formula  space group  functional  remark  result
InAl4Ga2P7  #8  PBEsol  -  hole effective mass (harmonic mean over directions) 0.369 mₑ; G_H 45.17 GPa; E_VRH 114.7 GPa; highest Gamma-point phonon wavenumber of the calculated cell 450.3 cm⁻¹; E_mix (ref. Ga2Al5P7 and Ga2In5P7, both Imm2) 2.991 meV/atom; isotropic Poisson ratio (VRH) 0.270
AuRb4HCl2  #10  PBEsol  doubtful  hole effective mass (harmonic mean over directions) 3.230 mₑ
SnBi2PbO6  #146  PBEsol  -  hole effective mass (harmonic mean over directions) 1.348 mₑ
Na2Mg2AsSb  P4mm  WC  -  hole effective mass (harmonic mean over directions) 0.439 mₑ
Ba2SrV2O8  R-3m  PBEsol  -  hole effective mass (harmonic mean over directions) 2.468 mₑ; G_H 32.87 GPa; E_VRH 86.97 GPa; C11 112.0 GPa; C12 53.62 GPa; C13 62.17 GPa
LuCsO2  #194  PBEsol  -  hole effective mass (harmonic mean over directions) 1.067 mₑ; G_H 48.38 GPa; E_VRH 123.6 GPa; C11 202.6 GPa; C12 57.95 GPa
AlGaIn3P5  #160  vdW-DF  -  hole effective mass (harmonic mean over directions) 0.213 mₑ
Zn2CdMgSe4  #156  PBEsol  -  hole effective mass (harmonic mean over directions) 0.315 mₑ; G_H 19.45 GPa; E_VRH 52.24 GPa; C11 81.44 GPa; C12 43.51 GPa
Be4Se3O  #215  r²SCAN  -  hole effective mass (harmonic mean over directions) 0.473 mₑ; highest Gamma-point phonon wavenumber of the calculated cell 657.1 cm⁻¹; E_mix (ref. BeSe and BeO, both F-43m) 283.3 meV/atom
RaNa2SiS4  #121  r2SCAN+D3(BJ)  -  hole effective mass (harmonic mean over directions) 1.330 mₑ
Sc2TaNbO8  C2  r2SCAN+D3(BJ)-ATM  doubtful  hole effective mass (harmonic mean over directions) 2.292 mₑ
YSbO4  #88  r2SCAN+D3(BJ)  doubtful  hole effective mass (harmonic mean over directions) 4.271 mₑ